{"compound": "CoIr7Rh8Ti8", "space_group": "No. 3", "method": "MACE-MPA-0 (machine-learned potential)", "atomic volume [Å3/atom]": 14}
{"compound": "Ca3Ga4Si2", "system": "(110) surface slab, approximately 8 Å thick, indexed in the unit cell of the ordered structure", "method": "DFT-PBEsol", "density of states within about 0.2 eV of the Fermi energy [states/eV per atom]": 0.519}
{"compound": "Sr5Ca", "space_group": "P4/mmm", "system": "(110) surface, 13.1 Å film", "method": "vdW-DF2", "density of states within about 0.2 eV of the Fermi energy [states/eV per atom]": 1.236}
{"compound": "Ca2Pd2In3", "system": "(110) film, about 8 Å thick (on the ordered crystal's own axes), with Ba for the outermost Ca", "method": "DFT-PBEsol", "average nearest-neighbor distance ⟨dNN⟩ [angstrom]": 2.776, "distance between the outermost atomic planes [angstrom]": 7.604, "substituent–host nearest-neighbor distance in the film [angstrom]": 3.274}
{"compound": "Rb2CdZn2S4", "space_group": "C2/m", "system": "(010) surface, 3.9 Å film", "method": "DFT (LDA)", "calculated minimum direct band gap [eV]": 2.663}
{"compound": "SrAg6Zn6", "space_group": "C2/m", "system": "neutral Zn-on-Ag antisite (site 2 of 3), 26-atom cell, from the pure elements", "method": "DFT-HSE06", "remark": "doubtful: it includes the strain energy of another functional's geometry", "formation energy [eV]": -0.1}
{"compound": "MgO6Sc2Sn", "space_group": "No. 164", "method": "DFT-PBEsol", "remark": "without LO-TO splitting", "maximum zone-center phonon frequency (no LO-TO splitting) [1/cm]": 790}
{"compound": "Ti2W7", "space_group": "P-3m1", "system": "V substituting for W (next to 4 Ti and 10 W), 1 in 28", "method": "DFT-r2SCAN", "lattice parameter a [angstrom]": 4.475, "c lattice constant [angstrom]": 8.168, "average of the 14 shortest interatomic distances from the doping site [angstrom]": 2.906, "change in average atomic volume [%]": -0.380}